First-principles data

| Formula | System | Theory | Remark | Result |
|---|---|---|---|---|
| bare Ru(0001) surface | reaction RuO4 → RuO3* + O* at a full inhibitor layer of butanal (bound by butanal → C4H7O* + ½ H2; 3.8 per nm²), less one molecule per cell,, in-plane cell area 1.57 nm², pressure of the gas 10 Pa | transition-state theory on rev-vdW-DF2//r2SCAN+rVV10 | not checked against measurements; from a constrained structure, not a true saddle; its electronic state is in doubt; the inhibitors move aside, over an unknown barrier; with estimated vibrations | log10 of the rate constant of the reaction from the adsorbed state in s⁻¹ (250 °C) 12.9 |
| amorphous HfO2 with 6.7 OH per nm² | reaction [C5HF6O2]* + Hf(NMe2)4 → NMe2* + [C5HF6O2]Hf(NMe2)3* (Hf(NMe2)4 = tetrakis(dimethylamido)hafnium) at a full inhibitor layer of hexafluoroacetylacetone (enol) (bound by Hhfac + OH* → C5HO2F6* + H2O; 2.5 per nm²), 1.19 nm² cell, gas at 10 Pa | transition-state theory on optB88-vdW//r2SCAN+rVV10 | not checked against measurements; from a constrained structure, not a true saddle; one patch of a glass that a learned potential made; with estimated vibrations | log10 of the rate constant of the reaction from the adsorbed state in s⁻¹ (250 °C) -25.5 |
| amorphous Si₃N₄, surface groups: 4.3 NH₂/nm² + 4.3 NH/nm² | reaction N-H* + HfCpCl3 → N-Hf(C5H5)Cl2* + HCl (HfCpCl3 = trichloro(cyclopentadienyl)hafnium) at a full inhibitor layer of acetic acid (bound by AcOH + NH2* → C2H3O2* + NH3; 4.3 per nm²), in-plane cell area 1.16 nm², pressure of the gas 10 Pa | transition-state theory on HSE06-D3(BJ)//r2SCAN+rVV10 | not checked against measurements; its edge-sharing tetrahedra may be unusually reactive; one patch of a glass that a learned potential made; the slab has a lower form; with estimated vibrations | log10 of the rate constant of the reaction from the adsorbed state in s⁻¹ (250 °C) -4.6 |
| amorphous Al2O3 with 7.2 OH per nm² | reaction O-[C3H9Si]* + GaMe3 → O-GaMe2* + [C3H9Si]Me (GaMe3 = trimethylgallium) at a full inhibitor layer of (dimethylamino)trimethylsilane (bound by SiMe3(NMe2) + H* → SiC3H9* + C2H7N; 2.7 per nm²), 1.11 nm² cell, gas at 10 Pa | transition-state theory on optB88-vdW//r2SCAN+rVV10 | not checked against measurements; one patch of a glass that a learned potential made; the slab has a lower form; with estimated vibrations | log10 of the rate constant of the reaction from the adsorbed state in s⁻¹ (250 °C) -8.6 |
| amorphous SiO₂ with 4.1×10¹⁴ OH/cm² | reaction O-[C3H9Si]* + MoO2Cl2 → O-MoO2Cl* + [C3H9Si]Cl at a full inhibitor layer of (diethylamino)trimethylsilane (bound by SiMe3(NEt2) + H* → SiC3H9* + C4H11N; 2.8 per nm²), less one molecule per cell,, in-plane cell area 1.45 nm², pressure of the gas 10 Pa | transition-state theory on HSE06-D3(BJ)//r2SCAN+rVV10 | not checked against measurements; one patch of a glass that a learned potential made; the slab has a lower form; with estimated vibrations | log10 of the rate constant of the reaction from the adsorbed state in s⁻¹ (400 °C) 0.8 |
| amorphous MoO₃ with an OH density of 4.1 nm⁻², as a model of native Mo oxide | reaction Ru(tmm)(CO)3 → Ru(tmm)(CO)2* + CO (Ru(tmm)(CO)3 = tricarbonyl(trimethylenemethane)ruthenium) at a full inhibitor layer of acetic acid (bound by AcOH + OH* → C2H3O2* + H2O; 4.1 per nm²), less one molecule per cell,, in-plane cell area 1.46 nm², pressure of the gas 10 Pa | transition-state theory on rev-vdW-DF2//r2SCAN+rVV10 | not checked against measurements; a structure isn't fully relaxed; from a constrained structure, not a true saddle; one patch of a glass that a learned potential made; the reference layer relaxed to a lower form; with estimated vibrations | log10 of the rate constant of the reaction from the adsorbed state in s⁻¹ (250 °C) -2.9 |
| bare W(110) surface | reaction Hf(OtBu)4 → C16H35HfO4* + H* (by C-H scission; Hf(OtBu)4 = tetrakis(tert-butoxo)hafnium) at a full inhibitor layer of butylphosphonic acid (bound by BuPO3H2 → PC4H10O3* + ½ H2; 5.4 per nm²), less one molecule per cell,, in-plane cell area 1.48 nm², pressure of the gas 10 Pa | transition-state theory on rev-vdW-DF2//r2SCAN+rVV10 | not checked against measurements; from a constrained structure, not a true saddle; the reference layer relaxed to a lower form; with estimated vibrations | log10 of the rate constant of the reaction from the adsorbed state in s⁻¹ (250 °C) -36.7 |
| bare Mo(110) surface | reaction [O]* + Mo(CO)6 → [O]Mo(CO)5* + CO at a full inhibitor layer of butanoic acid (bound by nPrCOOH → C4H7O* + O* + ½ H2; 3.9 per nm²), less one molecule per cell,, in-plane cell area 1.54 nm², pressure of the gas 10 Pa | transition-state theory on rev-vdW-DF2//r2SCAN+rVV10 | not checked against measurements; from a constrained structure, not a true saddle; with estimated vibrations | log10 of the rate constant of the reaction from the adsorbed state in s⁻¹ (250 °C) 3.9 |